Compound; Symmetry; System; Functional; Electron work function [eV]
LaNiGa7; Cmcm, #63; (100) surface plane, NSP calculation; DFT (r2SCAN); 4.11